Calculated properties

When an In atom (bonded to 6 O; 3.10 Å from the defect) at interstitial H (charge +1; as a hydroxyl; nearest metals Ga at 2.4 Å, Zn at 2.5 Å, In at 2.7 Å, Ga at 2.8 Å and In at 3.1 Å) in InGaZnO4 in the amorphous phase is calculated with r²SCAN (remark: such values missed their lab check, which had only other elements; a learned potential made the glass), the ¹¹⁵In NQCC (C_Q) is -239 MHz and the asymmetry parameter η of the electric field gradient tensor is 0.79.